Computed values

the gas-phase dissociation ScCl2(NiPr2)⁺ → ScCl(NiPr2)⁺ (rearranged) + Cl; ωB97M-V//ωB97X-D3(BJ) (remark: not checked against measurements); energy change on dissociation at 0 K 3.25 eV
gas-phase dissociation CrCp(CO)2(NO)⁻ → CrCp(CO)2⁻ + NO; ωB97M-V//ωB97X-D3(BJ) (remark: not checked against measurements; the double hybrid and the other functionals disagree; spin-contaminated; a ground state's spin is unsure); energy change on dissociation at 0 K 1.95 eV